Calculations on Cd6S4TeSe (Cm) with r2SCAN+SOC yield a volume per atom of 27 Å^3/atom.
Calculations on BaPb2F6 (Immm) (pressure: 5 GPa) with DFT (PBEsol) yield a volume per atom of 17 Å^3/atom.